Relaxed structures from a DFT study of the reaction MoI4* → MoI3* + I* on Mo(110) precovered with 7.1 CH3 per nm²

They can include metastable forms and reference structures, such as a clean host or a free molecule. Learned potentials proposed many of the starting structures, and made any amorphous part.

A slab (C8H24Mo64), relaxed in rev-vdW-DF2 with the first 32 atoms held:
96
Lattice="10.9074 0 0 -3.6358 10.2836 0 0 0 25" pbc="T T F"
Mo 0 0 6
Mo 2.727 0 6
Mo 5.454 0 6
Mo 8.181 0 6
Mo -0.909 2.571 6
Mo 1.818 2.571 6
Mo 4.545 2.571 6
Mo 7.272 2.571 6
Mo -1.818 5.142 6
Mo 0.909 5.142 6
Mo 3.636 5.142 6
Mo 6.363 5.142 6
Mo -2.727 7.713 6
Mo 0 7.713 6
Mo 2.727 7.713 6
Mo 5.454 7.713 6
Mo 0.909 1.285 8.226
Mo 3.636 1.285 8.226
Mo 6.363 1.285 8.226
Mo 9.089 1.285 8.226
Mo 0 3.856 8.226
Mo 2.727 3.856 8.226
Mo 5.454 3.856 8.226
Mo 8.181 3.856 8.226
Mo -0.909 6.427 8.226
Mo 1.818 6.427 8.226
Mo 4.545 6.427 8.226
Mo 7.272 6.427 8.226
Mo -1.818 8.998 8.226
Mo 0.909 8.998 8.226
Mo 3.636 8.998 8.226
Mo 6.363 8.998 8.226
Mo 1.816 2.568 10.428
Mo 6.364 5.125 10.438
Mo 5.474 7.723 10.433
Mo 8.154 7.714 10.441
Mo 10.886 0.021 10.457
Mo 4.539 2.567 10.47
Mo 7.295 2.552 10.482
Mo 9.997 2.561 10.45
Mo 0.925 5.133 10.468
Mo 3.614 5.159 10.459
Mo 9.083 5.156 10.463
Mo 0.026 7.707 10.518
Mo 2.709 7.703 10.477
Mo -0.903 10.277 10.475
Mo 1.831 10.276 10.477
Mo 4.569 10.273 10.47
Mo 0.059 3.912 12.549
Mo 4.543 6.37 12.541
Mo 3.715 8.986 12.527
Mo 3.684 1.306 12.609
Mo 6.343 1.264 12.636
Mo 0.915 1.392 12.61
Mo 5.544 3.804 12.587
Mo 8.126 3.872 12.639
Mo -0.959 6.407 12.587
Mo -1.796 9.03 12.6
Mo 2.79 3.852 12.681
Mo 7.283 6.443 12.655
Mo 6.428 8.942 12.675
Mo 9.125 1.38 12.784
Mo 0.816 8.979 12.782
Mo 1.834 6.443 12.891
C 7.617 0.22 14.312
C 2.367 2.058 14.381
C 0.07 5.404 14.388
C 3.356 5.464 14.427
C 8.782 2.868 14.628
H 3.639 4.383 14.595
H 4.368 5.975 14.581
C 6.836 7.817 14.613
H 3.898 9.438 14.644
H 1.41 1.514 14.675
H 8.61 3.991 14.673
H -0.011 4.322 14.68
H 7.002 6.697 14.742
C 1.879 7.974 14.663
C -0.77 9.085 14.655
H 1.736 9.089 14.698
H -1.785 9.552 14.742
H 8.585 0.525 14.783
H -0.839 5.893 14.826
H 6.825 0.776 14.88
H 3.19 1.482 14.869
H 2.294 3.001 14.951
H 0.924 5.761 14.978
H 2.918 7.861 15.003
H 9.745 2.742 15.149
H 5.859 7.974 15.111
H -0.79 8.139 15.213
H 7.622 8.268 15.235
H -0.141 9.796 15.21
H 7.984 2.462 15.265
H 2.833 5.736 15.359
H 1.222 7.593 15.46
